crystal, symmetry, system, method, result, lab value
Bi₃SbS₆, #11, (101̄) surface, r2SCAN+D4, surface energy 0.32 J/m2, -
YInSe₃, #36, -, r2SCAN+rVV10, exfoliation energy 15.7 meV/Å²; exfoliation energy without the dispersion term 3.36 meV/Å², -
PbSb₂Te₄, #166, -, HSE06, calculated band gap 0.62 eV, -
ordered Zr₀.₅Ti₀.₅B, #38, -, r²SCAN, density 5.50 g/cm³; energy above competing phases 80 meV/atom; cohesive energy 6.45 eV/atom; states at Fermi level 0.60 per eV per atom, -
KPt6AgB2, P6/mmm, interstitial H, r²SCAN, binding energy of one added H atom -0.16 eV; volume that one added H atom takes up 2.6 Å³; change of the cell's net moment with one H atom added 0.00 μB, -
Ag₂HgSnSe₂S₂, #5, -, G₀W₀@r2SCAN (with r2SCAN's spin-orbit coupling added), calculated least direct gap by G0W0 with spin-orbit coupling 0.54 eV; calculated excess of the least direct gap over the band gap by G0W0 with spin-orbit coupling 0.00 eV, -
Ba₃In₂Sb₄, #58, -, r2SCAN+rVV10, shear modulus 19 GPa; Young's modulus 47 GPa, -
SmThCN, R3m, -, r²SCAN, formation energy -1.06 eV/atom, -
Sc₄CN, #10, -, revTPSS, calculated band gap 0.00 eV, -
CrVO4-type InPO4, Cmcm, -, r2SCAN+rVV10, density 4.85 g/cm³; energy above competing phases -69 meV/atom; cohesive energy 5.23 eV/atom, "density = 4.9 g/cm³ (orthorhombic, 298 K)"
Sr₁₂ZnCo₅Si₁₂O₄₂, #1, -, r2SCAN+U, shear modulus 44 GPa; Young's modulus 114 GPa, -
ZrSnO₄, #65, -, HSE06, calculated least direct gap 3.89 eV, -